DFT results

1. surface step BH₂OC(CF₃)(CHC(CF₃)(O))* → BHOC(CF₃)(CHC(CF₃)(O))* + H* on the Rh(211) surface: harmonic transition-state theory on rev-vdW-DF2 (remark: this method missed its lab check on barriers) decadic logarithm of the forward rate coefficient in s⁻¹ at 200 °C 11.6, decadic logarithm of the forward rate coefficient in s⁻¹ at 300 °C 11.9, decadic logarithm of the forward rate coefficient in s⁻¹ at 400 °C 12.2, base-10 logarithm of the per-site reverse rate constant in s⁻¹ at 300 °C and unit coverages 7.8, log10 of the fraction of gas-phase collisions with the surface that lead to reaction at 300 °C 0.0